Computed values

The (110) surface plane of Mn2Sn3O8 (space group C2/m, #12) (10.5-Å-thick slab) was studied in HSE12s (remark: doubtful: this k-mesh is coarse for a metal), where its electron affinity equals 4.69 eV.

A 2D sheet of TiSnPtS6 (space group Cm, #8) (2-layer) was studied in HSEsol (remark: doubtful), where its electron affinity equals 5.03 eV.